Simulation summary

| formula | symmetry | case | method | result |
|---|---|---|---|---|
| Pt3Te2 | R32, #155 | (10-10) face | r2SCAN meta-GGA | surface energy σ 0.73 J/m^2 |
| LaPd2Si | Pnma, #62 | - | r2SCAN meta-GGA | average volume per atom 19.2 Å^3/atom |